Calculated properties

Formula; Theory; Remark; 300 °C reverse rate constant per site at unit coverages, log10(k/s⁻¹)
the reaction (CH3)3CNH2* + O* → (CH3)3CNH* + OH* on Mo(110); harmonic transition-state theory on rev-vdW-DF2; this method missed its lab check on barriers; 7.5